{"formula": "AlPd2", "sg": "#62", "case": "(001) slab, 15.6 Å thick film", "xc": "r2SCAN", "mean distance to the closest neighbouring atom [angstrom]": 2.519, "slab thickness between the outermost nuclei [angstrom]": 14.30, "smallest interatomic separation [angstrom]": 2.439}
{"formula": "Al2La3Mg", "sg": "#123", "case": "(110) slab, 10.6 Å thick film", "xc": "HSE06", "density of electronic states g(E) within roughly 0.2 eV on either side of the Fermi level [states/eV per atom]": 0.680}
{"formula": "Hf2ZnN", "case": "(11-20) film, about 10 Å thick (on the ordered crystal's own axes), with Mn for the outermost Zn", "xc": "r2SCAN", "density of electronic states g(E) within roughly 0.2 eV on either side of the Fermi level [states/eV per atom]": 0.557, "spin polarisation of the electronic states near the Fermi level [%]": -15.96, "maximum local spin moment [μ_B]": 3.725}
{"formula": "Ga5P4As", "sg": "I-4m2", "case": "(100) surface, 7.8 Å film", "xc": "vdW-DF3-opt2", "ionization energy [eV]": 5.40}